Zr2MnRh (P4/mmm) / r2SCAN / mean atomic volume 17.8 Å^3/atom
Cu2 Hf1 S2 Se1 (#12) / r2SCAN / mean atomic volume 19.9 Å^3/atom
Ca2Ir4Ge3As (P-4m2) / r2SCAN / mean atomic volume 18.0 Å^3/atom
Ge2 Rh1 Y1 (#166) / r2SCAN / optical absorption per unit volume of a small spherical particle in water between 400 and 700 nm 18 μm²/μm³ / optical absorption per unit volume of a small spherical particle in water between 700 and 1350 nm 7.0 μm²/μm³